Computed values

self-trapped holes (a peroxide at charge +2) in amorphous InGaZnO4 (cooled at 3 K/ps) was studied in HSE06 (remark: a learned potential made the glass; not checked against measurements, and a related check on crystals missed), where its standard deviation of the (+2/0) charge transition level above the VBM, across sites at the top of the valence band equals 0.11 eV.